Crystal & Space group & System & Method & Defect formation energy at mid-gap [eV] \\
\hline
trigonal Mo1 S1 Se1 & No. 164 & F replacing Se, optimal growth conditions for forming the defect & r2SCAN+rVV10 with HSE06 band edges & 1.29 \\
trigonal In1 Se3 Si1 & No. 162 & N replacing Se, optimal growth conditions for forming the defect & r2SCAN+rVV10 with HSE06 band edges & 3.06 \\